Simulation summary

At the r²SCAN+rVV10 level, one In adatom at the A step of Hf(0001), the step with a square microfacet (remark: this method missed its lab check on barriers; the slab's magnetism may be an artefact) shows an activation energy for adatom hopping on the upper terrace of 0.205 eV, an E_d for hopping along the lower side of the step edge of 0.411 eV, a barrier for adatom descent by rolling over the step edge, from the upper-edge site of 0.807 eV, an ES barrier for descent by hopping, E_saddle(step) − E_saddle(terrace) of 0.687 eV, a downhill exchange barrier at the step, from the upper edge of 0.580 eV and a ΔE_ES for the exchange mechanism, E_TS(descent) − E_TS(terrace) of 0.461 eV. According to ωB97M-V//ωB97X-D3(BJ), gaseous Y(OAc)3 (name: tris(acetato)yttrium) (remark: not checked against measurements) has an ionization energy without geometry relaxation of 10.72 eV and an adiabatic ionisation energy of 9.82 eV.